Calculated properties

| formula | functional | Stark-induced change in the band gap [meV] | voltage on the gate [V] | capacitance equivalent thickness [nm] |
|---|---|---|---|---|
| H\|Si3\|CH3 at −1% strain with 15×10¹² holes per cm² | VASP (PBE, rigid bands) | -25 | -1.25 | 1.74 |